r2SCAN on r2SCAN+rVV10 geometries run on adsorbate-free Ru(0001), surface Ru atom (bonded to 9 Ru, and to 2 C of the adsorbate; 0.1 Å above the adsorbate-free surface's top heavy atom) beside reacted Ru(EtCp)2 (rearranged), surface coverage 0.99 nm⁻² (remark: other products may be lower) finished: ground-state Bader charge of Ru = 0.09 e, final-state Bader charge of Ru, including the core-hole charge = -0.21 e
r²SCAN run on Mo3Al intermetallic [Pm-3n], vacancy-mediated migration of Ru, substituting for Mo, as a complex with a vacant Mo site finished: QTAIM (Bader) net atomic charge of Ru at the saddle point = -1.33 e, transition-state ruthenium magnetic moment = 0 Bohr magnetons, relaxation volume ΔV_rel at the transition state = -2.3 Å^3, shortest Ru–Mo separation in the transition-state geometry = 2.43 angstrom, shortest Ru–Al separation in the transition-state geometry = 2.65 angstrom
r2SCAN on r2SCAN+rVV10 geometries run on clean Si-Co-Si trilayer-terminated CoSi2(111), Ru atom (bonded to 4 O, and to Co of the surface) of intact adsorbed RuO4, surface coverage 0.91 nm⁻² (remark: partly dissociated, with a bond stretched by over 18%; may be in another magnetic state; at best metastable, as a reacted form is lower; a bond of the surface opens) finished: ground-state Bader charge of Ru = 1.24 e, final-state Bader charge of Ru, including the core-hole charge = 0.85 e, adsorbate Bader electron gain in the core-hole state (overstates charge transfer) = 1.21
r²SCAN run on tantalum nitride (Ta5N6) [P63/mcm], Ru_Ta, lowest-energy inequivalent site finished: net Bader charge of ruthenium = 0.99 e, Ru magnetic moment = 0 Bohr magnetons, relaxation volume = -0.6 Å^3, shortest ruthenium-nitrogen distance = 2.15 angstrom